[rev-vdW-DF2] Mn₂PAsS₆ (space group #8), 2D sheet, 1 layer: maximum spin magnetic moment on a single atom = 1.979 μB
[DFT-HSE06] CrNaSe₂ (space group #166), (112̄0) facet, 7.4 Å film: maximum spin magnetic moment on a single atom = 3.279 μB